* Ge(111), with one H on each top Ge atom, etch step (*Ge)GeH2Cl → *GeCl + GeH2(g) (GeH2 leaving), 1.25 nm² cell: r2SCAN+rVV10 (remark: the saddle covers only part of the step) Ge-Cl distance at the transition state (a bond that the reaction forms) 2.40 Å, Ge-Cl distance at the transition state (a bond that the reaction breaks) 2.45 Å, Ge-Ge distance at the transition state (a bond that the reaction breaks) 2.90 Å